Simulation summary

Formula  Symmetry  Case  Functional  Remark  Total magnetization of the cell [μ_B]  Largest atomic spin magnetic moment [μ_B]
VAl2Cl8  C2/c  neutral Cl-on-V antisite, 44-atom cell  rVV10  -  8  2.344
Na$_{2}$Ga$_{2}$GeS$_{6}$  Fdd2  neutral Na self-interstitial (Na$_{i}$), 44-atom cell  PBEsol  -  1  0.187
orthorhombic copper germanate  -  Mg atom occupying a Cu lattice site (MgCu), 12.5% Mg  rVV10  not the ground state  7  0.649
Si$_{2}$Te$_{2}$I  P$\bar{1}$  P atom occupying a Si lattice site (PSi) (next to 1 Si and 3 Te), 1 in 12  rVV10  -  1  0.191